LaNiC2 [Amm2]; PET-OMAD-S (machine-learned potential); compression modulus 142 GPa
tetragonal ScTiNi<sub>4</sub>Al<sub>2</sub> [P4/mmm]; GGA-PBEsol; compression modulus 160 GPa